{"formula": "hexagonal MoTe2(0001) covered by cubic K2Se(111)", "xc": "r2SCAN+rVV10 with HSE06 band edges", "valence band offset of K2Se with respect to MoTe2 [eV]": 0.362, "conduction band offset of K2Se with respect to MoTe2 [eV]": 2.11}
{"formula": "orthorhombic MgTi2O5(001) covered by tetragonal SnO(001)", "xc": "r2SCAN+rVV10 with HSE06 band edges", "valence band offset of SnO with respect to MgTi2O5 [eV]": 2.09, "conduction band offset of SnO with respect to MgTi2O5 [eV]": -2.12}
{"formula": "Pm-3m SrTiO3(100) on Pnma SrHfO3(010)", "xc": "r2SCAN+rVV10 with HSE06 band edges", "valence band offset of SrTiO3 with respect to SrHfO3 [eV]": 0.473, "conduction band offset of SrTiO3 with respect to SrHfO3 [eV]": -1.93}
{"formula": "hexagonal InGaO3(10-12) covered by B1 NaI(100)", "xc": "r2SCAN+rVV10 with HSE06 band edges", "valence band offset of NaI with respect to InGaO3 [eV]": 1.47, "conduction band offset of NaI with respect to InGaO3 [eV]": 2.64}
{"formula": "R-3m LaSb5O12(10-14) on F-43m CuI(110)", "xc": "r2SCAN+rVV10 with HSE06 band edges", "valence band offset of LaSb5O12 with respect to CuI [eV]": -2.18, "conduction band offset of LaSb5O12 with respect to CuI [eV]": -0.0341}
{"formula": "cubic ScNiBi(110) covered by cubic Na2S(110)", "xc": "r2SCAN+rVV10 with HSE06 band edges", "valence band offset of Na2S with respect to ScNiBi [eV]": -2.93, "conduction band offset of Na2S with respect to ScNiBi [eV]": 0.452}
{"formula": "hexagonal AlN(10-10) covered by α-BiTaO4(110), fit 2", "xc": "r2SCAN+rVV10 with HSE06 band edges", "valence band offset of BiTaO4 with respect to AlN [eV]": -0.772, "conduction band offset of BiTaO4 with respect to AlN [eV]": -2.20}
{"formula": "monoclinic SrBi2O4(100) covered by rock-salt NiO(100)", "xc": "r2SCAN+rVV10 with HSE06 band edges", "valence band offset of NiO with respect to SrBi2O4 [eV]": 0.209, "conduction band offset of NiO with respect to SrBi2O4 [eV]": 1.30}
{"formula": "Pnnm FeAs2(101) on F-43m InP(100)", "xc": "r2SCAN+rVV10 with HSE06 band edges", "valence band offset of FeAs2 with respect to InP [eV]": 0.442, "conduction band offset of FeAs2 with respect to InP [eV]": 0.384}
{"formula": "cubic NaBr(110) covered by orthorhombic Y3TaO7(100)", "xc": "r2SCAN+rVV10 with HSE06 band edges", "valence band offset of Y3TaO7 with respect to NaBr [eV]": -0.492, "conduction band offset of Y3TaO7 with respect to NaBr [eV]": -0.764}
{"formula": "tetragonal AgAlSe2(103) covered by orthorhombic RuP2(010)", "xc": "r2SCAN+rVV10 with HSE06 band edges", "valence band offset of RuP2 with respect to AgAlSe2 [eV]": 0.566, "conduction band offset of RuP2 with respect to AgAlSe2 [eV]": -0.700}
{"formula": "trigonal SiO2(01-11) covered by cubic CaO(100)", "xc": "r2SCAN+rVV10 with HSE06 band edges", "valence band offset of CaO with respect to SiO2 [eV]": 2.14, "conduction band offset of CaO with respect to SiO2 [eV]": -0.412}
{"formula": "cubic La2O3(110) covered by orthorhombic LaInO3(100)", "xc": "r2SCAN+rVV10 with HSE06 band edges", "valence band offset of LaInO3 with respect to La2O3 [eV]": -0.492, "conduction band offset of LaInO3 with respect to La2O3 [eV]": -1.05}
{"formula": "tetragonal Ba2HfS4(001) covered by tetragonal ZnGeAs2(100)", "xc": "r2SCAN+rVV10 with HSE06 band edges", "valence band offset of ZnGeAs2 with respect to Ba2HfS4 [eV]": 1.99, "conduction band offset of ZnGeAs2 with respect to Ba2HfS4 [eV]": 1.39}
{"formula": "SiC(110) (F-43m) covered by α-Mg3Sb2(0001)", "xc": "r2SCAN+rVV10 with HSE06 band edges", "valence band offset of Mg3Sb2 with respect to SiC [eV]": 1.02, "conduction band offset of Mg3Sb2 with respect to SiC [eV]": -0.685}
{"formula": "orthorhombic GeSe(100) covered by enargite Cu3AsS4(010)", "xc": "r2SCAN+rVV10 with HSE06 band edges", "valence band offset of Cu3AsS4 with respect to GeSe [eV]": -0.307, "conduction band offset of Cu3AsS4 with respect to GeSe [eV]": -0.669}
{"formula": "Cc Cu2GeS3(010) on C2221 BaNb2O6(010)", "xc": "r2SCAN+rVV10 with HSE06 band edges", "valence band offset of Cu2GeS3 with respect to BaNb2O6 [eV]": 3.65, "conduction band offset of Cu2GeS3 with respect to BaNb2O6 [eV]": 0.541}
{"formula": "tetragonal Ba3SiO5(112) covered by orthorhombic Ca2Si(011)", "xc": "r2SCAN+rVV10 with HSE06 band edges", "valence band offset of Ca2Si with respect to Ba3SiO5 [eV]": 3.89, "conduction band offset of Ca2Si with respect to Ba3SiO5 [eV]": -0.377}
{"formula": "Fm-3m K2S(111) on P63/mmc MoSe2(0001)", "xc": "r2SCAN+rVV10 with HSE06 band edges", "valence band offset of K2S with respect to MoSe2 [eV]": 0.611, "conduction band offset of K2S with respect to MoSe2 [eV]": 2.57}
{"formula": "tetragonal CaMoO4(101) covered by hexagonal BN(0001)", "xc": "r2SCAN+rVV10 with HSE06 band edges", "valence band offset of BN with respect to CaMoO4 [eV]": 0.260, "conduction band offset of BN with respect to CaMoO4 [eV]": 0.958}
{"formula": "F-43m ZnSe(110) on I-4 Hg2GeSe4(001), fit 2", "xc": "r2SCAN+rVV10 with HSE06 band edges", "valence band offset of ZnSe with respect to Hg2GeSe4 [eV]": -0.377, "conduction band offset of ZnSe with respect to Hg2GeSe4 [eV]": 0.844}
{"formula": "monoclinic Te2O5(001) covered by rhombohedral KLaTe2(0001)", "xc": "r2SCAN+rVV10 with HSE06 band edges", "valence band offset of KLaTe2 with respect to Te2O5 [eV]": 3.24, "conduction band offset of KLaTe2 with respect to Te2O5 [eV]": 1.86}
{"formula": "I-42m Cu2CdSiTe4(001) on Fd-3m Ge(100)", "xc": "r2SCAN+rVV10 with HSE06 band edges", "valence band offset of Cu2CdSiTe4 with respect to Ge [eV]": -0.813, "conduction band offset of Cu2CdSiTe4 with respect to Ge [eV]": -0.344}
{"formula": "cubic CsBr(110) covered by orthorhombic InGaN2(100) [wurtzite (11-20)]", "xc": "r2SCAN+rVV10 with HSE06 band edges", "valence band offset of InGaN2 with respect to CsBr [eV]": 1.44, "conduction band offset of InGaN2 with respect to CsBr [eV]": -2.54}